Calculated properties

methylated amorphous SiO2 (a model of SiOCH), with 2.8 Si-CH3 and 1.4 OH per nm², reaction OH* + Hthd → thd* + H2O (Hthd = 2,2,6,6-tetramethyl-3,5-heptanedione (enol)), 1.45 nm² cell, gas at 10 Pa; transition-state theory on r2SCAN+rVV10 (remark: this method missed its lab check on sticking probabilities; a higher saddle may lie on the way; one patch of a glass that a learned potential made; the slab may have a lower form); log10(net TOF / s⁻¹) at 150 °C, without competing reactions: -13.7; log10(net TOF / s⁻¹) at 250 °C, without competing reactions: -11.6; log10(net TOF / s⁻¹) at 350 °C, without competing reactions: -10.3; log10(net TOF / s⁻¹) at 450 °C, without competing reactions: -9.2
amorphous TiO2 with 4.1 OH per nm², reaction O-H* + Ru(EtCp)2 → O-Ru(EtCp)* + EtCpH (Ru(EtCp)2 = bis(ethylcyclopentadienyl)ruthenium) at a full inhibitor layer of 3-hexyne (bound by hexyne + H* → C6H11*; 2.7 per nm²), less one molecule per cell,, 1.46 nm² cell, gas at 10 Pa; transition-state theory on r2SCAN+rVV10 (remark: not checked against measurements; an unconfirmed saddle; one patch of a glass that a learned potential made; the separated products may be too high; with estimated vibrations); log10(net TOF / s⁻¹) at 150 °C, without competing reactions: -15.9; log10(net TOF / s⁻¹) at 250 °C, without competing reactions: -13.2; log10(net TOF / s⁻¹) at 350 °C, without competing reactions: -11.3
amorphous Al2O3 surface with an OH density of 7.2 nm⁻², reaction Mo(C6H6)2 → Mo(C6H6)* + C6H6 at a full inhibitor layer of bis(dimethylamino)dimethylsilane (bound by SiMe2(NMe2)2 + H* → SiC4H12N* + C2H7N; 1.8 per nm²), 1.11 nm² cell, gas at 10 Pa; transition-state theory on optB88-vdW//r2SCAN+rVV10 (remark: not checked against measurements; a structure isn't fully relaxed; from a constrained structure, not a true saddle; one patch of a glass that a learned potential made; the slab has a lower form; with estimated vibrations); log10(net TOF / s⁻¹) at 150 °C, without competing reactions: -20.2; log10(net TOF / s⁻¹) at 250 °C, without competing reactions: -15.7; log10(net TOF / s⁻¹) at 350 °C, without competing reactions: -12.6
amorphous Si3N4 surface with 4.3 NH2 nm⁻² and 4.3 NH nm⁻², reaction MoO2Br2 → MoO2Br2* (in which the surface's Si-N bond parts) at a full inhibitor layer of acetic acid (bound by AcOH + NH2* → C2H3O2* + NH3; 4.3 per nm²), less one molecule per cell,, 1.16 nm² cell, gas at 10 Pa; transition-state theory on rev-vdW-DF2//r2SCAN+rVV10 (remark: not checked against measurements; its edge-sharing tetrahedra may be unusually reactive; one patch of a glass that a learned potential made; the product can fall back, so it assumes a further step that takes 1 s; the slab has a lower form; with estimated vibrations); log10(net TOF / s⁻¹) at 250 °C, without competing reactions: -3.8; log10(net TOF / s⁻¹) at 400 °C, without competing reactions: -5.9; log10(net TOF / s⁻¹) at 550 °C, without competing reactions: -7.3
clean (0001) surface of ruthenium, reaction Ru(EtCp)2 → C14H17Ru* + H* (by C-H scission; Ru(EtCp)2 = bis(ethylcyclopentadienyl)ruthenium) at a full inhibitor layer of methoxytrimethylsilane (bound by SiMe3(OMe) → SiC4H11O* + ½ H2; 2.5 per nm²), less one molecule per cell,, 1.57 nm² cell, gas at 10 Pa; transition-state theory on optB88-vdW//r2SCAN+rVV10 (remark: not checked against measurements; a higher saddle may lie on the way; assumes that the H is carried off; with estimated vibrations); log10(net TOF / s⁻¹) at 150 °C, without competing reactions: 1.2; log10(net TOF / s⁻¹) at 250 °C, without competing reactions: 0.7; log10(net TOF / s⁻¹) at 350 °C, without competing reactions: 0.4
bare W(110), reaction Ru(tmm)(CO)3 → Ru(tmm)(CO)2* + CO* (Ru(tmm)(CO)3 = tricarbonyl(trimethylenemethane)ruthenium) at a full inhibitor layer of 3-hexyne (bound by hexyne → C6H9* + ½ H2; 3.4 per nm²), 1.48 nm² cell, gas at 10 Pa; transition-state theory on r2SCAN+rVV10 (remark: not checked against measurements; a higher saddle may lie on the way; with estimated vibrations); log10(net TOF / s⁻¹) at 150 °C, without competing reactions: -29.2; log10(net TOF / s⁻¹) at 250 °C, without competing reactions: -24.2; log10(net TOF / s⁻¹) at 350 °C, without competing reactions: -20.8
clean (110) surface of molybdenum, reaction MoO2Cl2 → MoOCl2* + O* at a full inhibitor layer of thiophene (bound by thiophene → C4H4S*; 2.6 per nm²), 1.54 nm² cell, gas at 10 Pa; transition-state theory on optB88-vdW//r2SCAN+rVV10 (remark: not checked against measurements; the product can fall back, so it assumes a further step that takes 1 s; with estimated vibrations); log10(net TOF / s⁻¹) at 250 °C, without competing reactions: -8.2; log10(net TOF / s⁻¹) at 400 °C, without competing reactions: -6.5; log10(net TOF / s⁻¹) at 550 °C, without competing reactions: -7.3
clean TiN(100), reaction RuCp2 → C10H9Ru* + H* (by C-H scission, on the surface's metal atoms; RuCp2 = bis(cyclopentadienyl)ruthenium) at a full inhibitor layer of trimethoxy(propyl)silane (bound by Si(nPr)(OMe)3 → SiC5H13O2* + CH3O*; 1.7 per nm²), less one molecule per cell,, 1.78 nm² cell, gas at 10 Pa; transition-state theory on rev-vdW-DF2//r2SCAN+rVV10 (remark: not checked against measurements; assumes that the H is carried off; from a constrained structure, not a true saddle; other bonds change too; with estimated vibrations); log10(net TOF / s⁻¹) at 150 °C, without competing reactions: 0.7; log10(net TOF / s⁻¹) at 250 °C, without competing reactions: 0.8; log10(net TOF / s⁻¹) at 350 °C, without competing reactions: 0.9